1. HfRhGe (P-62m, No. 189), (11-21) face: RPBE ΔE$_{ads}$(CO) at the RPBE level -1.269 eV
2. Li2ZnSnTe4 (I-42m), face: (1 1 8): r²SCAN+rVV10 (remark: with most of the surface rearranged) Wulff-averaged surface energy 0.44 J/m2, percentage of total facet area from the dominant form in the equilibrium morphology 37 %, particle flatness (Wulff model) 1.01, equilibrium crystal shape (ECS) elongation 1, sphericity of the equilibrium crystal shape 0.96, E$_{form}$ (5 nm NP) -0.527 eV/atom
3. Sr3Ni4Ge4 (Immm): r2SCAN meta-GGA meta-GGA (r2SCAN) adsorption energy for *C 2.583 eV, E$_{ads}$(C) − E$_{ads}$(CH$_3$) (r²SCAN) 2.49 eV
4. Nb2VC2 (C2/m): GGA-PBEsol average volume per atom 12.0 Å3/atom
5. Li$_3$CoMn$_2$O$_6$ (C2, No. 5): r2SCAN meta-GGA average volume per atom 8.8 Å3/atom
6. quadruple perovskite LaCu$_3$Ru$_4$O$_{12}$: r2SCAN meta-GGA maximum on-site magnetic moment 0.83 μ_B, saturation magnetisation μ_0M_s 0.22 T, magnitude of the spin polarisation of the Fermi-level density of states 100 %
7. Ni9O10 (P-1), (2-21) surface: r2SCAN meta-GGA surface formation energy 1.11 J/m2
8. Fe(C$_2$H$_2$N$_9$)$_2$·4H$_2$O (P2$_1$/c, No. 14): r²SCAN+rVV10 bulk elastic modulus 31 GPa
9. NbPd$_2$Zn (P4/mmm, No. 123): r2SCAN meta-GGA heat of formation -0.46 eV/atom
10. Zr6CO2 (P-31m): r2SCAN meta-GGA heat of formation -1.52 eV/atom
11. MgAu (Pm-3m), no spin: r2SCAN meta-GGA ρ 10.26 g/cm3, atomisation energy per atom 3.15 eV/atom, Fermi-level density of states 0.271 per eV per atom
12. Sr$_2$MnAs$_2$ (Ibam, No. 72): r²SCAN+rVV10 equilibrium crystal shape (ECS) elongation 1.13, particle flatness (Wulff model) 1.261, percentage of total facet area from the dominant form in the equilibrium morphology 31 %, Wulff-averaged surface energy 0.82 J/m2, E$_{form}$ (5 nm NP) -1.007 eV/atom, sphericity of the equilibrium crystal shape 0.92